Calculated properties

Compound, Symmetry, Case, Functional, Remark, Surface energy γ [J m⁻²]
Ca7Au3, Pbca, (010) surface, r²SCAN, -, 0.64
(01-12) trigonal Al3Mn4Ti2 surface, P-3m1, -, r²SCAN, -, 1.77
(101) orthorhombic La3Si surface, Pnma, -, r²SCAN, -, 0.84
chalcopyrite CuGaSe2, I-42d, (101) surface, r²SCAN, -, 0.47
(331) cubic Ag7Pd surface, Fm-3m, -, r2SCAN+rVV10, -, 1.43
(101) tetragonal AlInZnTe4 surface, I-4, -, r2SCAN+rVV10, may be polar, 0.47
BaAg2Hg2O4, P4/nbm, (001) surface, r²SCAN, -, 0.65
(11-1) monoclinic Sn5Te6 surface, C2/m, -, r²SCAN, -, 0.21